DFT results

Crystal	Space group	Functional	Average energy of a set of vacancies [eV]
NbNi	R-3m, No. 166	r²SCAN	1.71